| Crystal | Space group | Case | Functional | Result |
|---|---|---|---|---|
| AuZnAl | Fddd | (101) surface | the study of adsorption in HSE06+D4 (starting from r2SCAN's structures) | HSE06-D4 adsorption energy of COOH -1.35 eV |
| Al₃Ag₂Sr | P6/mmm | (101̄0) facet | the study of adsorption in HSE06+D4 (starting from r2SCAN's structures) | HSE06-D4 adsorption energy of COOH -1.78 eV; HSE06+D4 adsorption energy difference (COOH minus HCOO) 1.23 eV; HSE06-D4 adsorption energy of HCOO -3.01 eV |
| Sn₂AgNa₂ | I4₁/amd | (001) facet | the study of adsorption in HSE06+D4 (starting from r2SCAN+rVV10's structures) | HSE06-D4 adsorption energy of COOH -0.53 eV |